First-principles data

Sn4SSe7, chlorine-on-selenium substitution (site 7 of 7) in a sheet, 1 in every 21 substituted by r2SCAN → length of lattice vector a 3.831 Å, unit-cell edge length b 13.20 Å, distance between the outermost atomic planes 3.272 Å, average of the 3 shortest interatomic distances from the doping site 2.822 Å, per-atom area change ΔA/A_0 0.277 %
Pt3NiAl5 [P3m1], gallium-on-aluminum substitution (site 4 of 5), 1 in every 20 substituted by PBEsol → length of lattice vector a 4.141 Å, c 10.07 Å, average of the 10 shortest interatomic distances from the doping site 2.765 Å, relative change in mean atomic volume -0.004 %
Sr8AsP5 [I-4], neutral P vacancy (site 2 of 2), 28-atom cell by r²SCAN+SOC → density of electronic states g(E) within roughly 0.4 eV on either side of the Fermi level 0.500 states/eV per atom
ZnHgSe2 [Cm] by SevenNet-0+D3(BJ) (machine-learned potential) → arithmetic mean of the Voigt and Reuss shear moduli 12.92 GPa, Young's modulus (Voigt–Reuss–Hill average) 35.86 GPa, highest phonon frequency at q = 0 for the cell used in the calculation 201.3 cm-1, ν_H 0.388, longitudinal acoustic velocity (polycrystalline average) 3.229 km s⁻¹, transverse sound velocity v_t of the polycrystalline aggregate 1.381 km s⁻¹
(001) Au5Cu6Zn surface [Immm], 5.9-Å-thick slab by AM05 → calculated band gap 0.00 eV
CaRh6Ge3Sb [P-6m2], neutral interstitial boron, 33 atoms per supercell, pure elements as reference by r²SCAN+D3(BJ)-ATM+SOC (remark: doubtful: it includes the strain energy of another functional's geometry) → E_form 1.11 eV
(110) half-Heusler MgPdSb surface [F-43m], 6.6-Å-thick slab by PBEsol → E_surf 1.02 J m-2
SnO2 [Fd-3m], (001) surface, 8.9 Å film by PBEsol → E_vac − E_CBM 5.22 eV; vs observed: SnO2 (P42/mnm): electron affinity = 4.45 eV
Ca4FeO5 [I4/m], (100) surface, 14.7 Å film by HSE06 → calculated band gap 2.06 eV
UOTe [P4/nmm], nitrogen-on-oxygen substitution, 1 in every 8 substituted by r2SCAN (remark: doubtful: the cells may be in different spin or electronic states, so their differences needn't come from the stated change) → density of electronic states g(E) within roughly 0.4 eV on either side of the Fermi level 0.568 states/eV per atom, spin polarization around the Fermi energy 86.05 %
MgLaNiAl, (110) film, roughly 8 angstroms thick, using the ordered phase's crystallographic axes, outermost aluminum atoms replaced by indium by HSE06 → WF 4.05 eV
Sc3In2Al3N8 [R3m] by r2SCAN → enthalpy of formation -1.22 eV per atom